Crystal; Space group; Functional; Remark; Result
CoNi₂Cu₂; P-3m1; DFT (r2SCAN); -; "real part of the dielectric function at 633 nm -12; optical dielectric constant (imaginary part, 633 nm) 18"
SrZn(OH)₄·H₂O; P-1; DFT (r2SCAN); -; "electron DOS mass m_de 0.47 m0; effective conduction band density of states (300 K) 8e+18 per cm³; energy of the next conduction band above the lowest one 2.58 eV; hole eff. mass 6.1 m0; effective hole mass for density of states calculations 11 m0; effective density of states for holes at T = 300 K 9.4e+20 per cm³"
CsKFeCl₄; P2₁; r2SCAN+U+rVV10; -; "energy above the convex hull 44 meV/atom; mass per unit volume 2.95 g cm⁻³"
C₂₂H₁₈N₄O₂; P-1; r2SCAN+rVV10; -; electron effective mass 3.30 m0
Fe₆O₇F₅; C2; r2SCAN+U; -; "3d orbital population per Fe atom (occupied states) 5.6; occupied Fe 3d band center relative to the valence band maximum -5.65 eV; 2p orbital population per O atom (occupied states) 5.1; occupied O 2p band center relative to the valence band maximum -2.55 eV; 2p orbital population per F atom (occupied states) 5.7; occupied F 2p band center relative to the valence band maximum -4.51 eV"
Pd₄Cu₃Au; Pmma; DFT (r2SCAN); -; "nearest-neighbour Pd–Cu distance 2.63 Å; nearest-neighbour Pd–Au distance 2.70 Å"
Dion–Jacobson layered perovskite CsBa₂Nb₃O₁₀; -; DFT (r2SCAN); -; in-plane electron effective mass m*_ab 0.31 m0
BaZr₃N₄; P6₃/mmc; DFT (r2SCAN); metallic, and in good metals electrons carry most of the heat; "Pugh's ductility index (B/G) 1.54; longitudinal wave speed c_L 7.12 km s⁻¹; shear sound velocity 4.20 km s⁻¹; Debye sound velocity v_D 4.66 km s⁻¹; T_Debye 578 K; lower limit of lattice thermal conductivity 1.5 W/mK"
SrLaN₂; C2/m; DFT (r2SCAN); -; "resistivity × MFP, worst axis 148 ×10⁻¹⁶ Ω m²; degree of transport spin polarisation 100 %"
PbIn₂Br₆; R3; r2SCAN+rVV10 shifted to the HSE06 gap; -; "n_o(589 nm) 2.26; c-axis refractive index at 589 nm 2.24"
La4Cu3O4S4; I-42m; DFT (r2SCAN); -; formation energy per atom -2.39 eV per atom
La₃Cu₄As₄O₂; I4/mmm; DFT (r2SCAN); -; "450 nm reflectance 43 %; 550 nm reflectance 50 %; 633 nm reflectance 46 %; 650 nm reflectance 45 %"
CsRbCO3; C2/c; DFT (r2SCAN); -; "hole mass 11° off the a-axis 11 m0; b-axis hole mass m_h,b 12 m0; effective mass of holes at 11° to the ab-plane normal 41 m0"
K₂LiAgTe₂; Ibam; r2SCAN with spin–orbit coupling; -; SOC-corrected r2SCAN band gap 1.93 eV
YSc₂Ni₄Ge₄; Immm; DFT (r2SCAN); -; "CIELAB lightness L* 75; colour parameter a* 1; b* value -1; C* 1"
Ti8FeZn3; P4/mmm; DFT (r2SCAN); -; electronic density of states at the Fermi level N(E_F) 0.75 per eV per atom